Cu3POSe3 (Cm, monoclinic), (001) surface plane, terminated by a half-occupied layer of Cu, with 2 Se beneath, from the bulk band edges; r2SCAN; conduction band minimum below the vacuum level: 3.8 eV
Mg3CdTe4 (P-43m), (100) surface, ending in half a plane of Mg over 2 Te, from the bulk band edges; HSE06; valence band maximum below the vacuum level: 7.2 eV
Y(NO3)3 (P21/c), (101) surface, ending in half a plane of O over half a plane of N2O4, YO, half a plane of O and NO, from the bulk band edges; r2SCAN+rVV10; valence band maximum below the vacuum level: 8.4 eV
3C-SiC, interstitial magnesium (Mg_i) diffusion, q=+2; RPA+ on r2SCAN's orbitals (remark: this method missed its lab check); activation energy for 3D migration: 2.65 eV